Calculated properties

Within HSE06, a magnesium atom occupying a boron lattice site (Mg_B) in c-boron nitride (charge +1, spin 1, about C3v symmetry, nucleus: B with 4 N at 1.53 to 1.57 Å, 1.53 Å from the atom with the most spin, mean of 6 alike) (remark: probably depends on the cell's size; in a test radical the isotropic part was over 25% off the all-electron value) is found to have an isotropic ¹¹B hyperfine coupling constant of -7.11 MHz and a dipolar hyperfine coupling T of ¹¹B (A∥ = a_iso + 2T) of 0.75 MHz.